DFT results

Calculations on AgAuS2 (C2/m) (+2.25% biaxial strain in the (010) plane) with HSE06+D3(BJ) (remark: doubtful) yield a theoretical lowest direct band-gap energy E_dir of 1.654 eV.

With HSE06+D3, we obtain for C30H18 (P2_1/c) (P = 4 GPa) a theoretical lowest direct band-gap energy E_dir of 2.995 eV and a directionally averaged hole effective mass (harmonic mean) of 0.865 mₑ.

Calculations on Al5InP2As4 (P3m1) (uniaxial strain ε = +1% along [1-100]) with HSE06 yield a theoretical lowest direct band-gap energy E_dir of 1.979 eV, a directionally averaged hole effective mass (harmonic mean) of 0.319 mₑ, a total energy per atom referenced to zero strain of 0.822 meV per atom and a uniaxial stress (tension positive) of 1.133 GPa.

Calculations on Sr6AsP2At3 (C2/m) (+2% [100] uniaxial strain, lateral dimensions fixed) with r2SCAN yield a theoretical lowest direct band-gap energy E_dir of 2.017 eV.

Calculations on Sc2H2FBr3 (P3m1) with M06-SX yield a theoretical lowest direct band-gap energy E_dir of 4.547 eV.

With v2-sregTM, we obtain for Pb3Hg2S4Se (I-4m2) (on the lattice of Cd3Hg2S4Se) a theoretical lowest direct band-gap energy E_dir of 0.621 eV.

With rev-vdW-DF2, we obtain for PbCu2SiTe4 (I222) (remark: doubtful: the gap is so narrow that the bands may be crossed or inverted) a theoretical lowest direct band-gap energy E_dir of 0.135 eV.

Calculations on ordered Rb0.5Na0.5PbP (P3m1) with sX-LDA yield a theoretical lowest direct band-gap energy E_dir of 0.750 eV.